r2SCAN0 predicts that K$_2$Mn(SO$_4$)$_2$·2H$_2$O [P$\bar{1}$] has a site-resolved spin magnetic moment of Mn of 4.32 Bohr magnetons.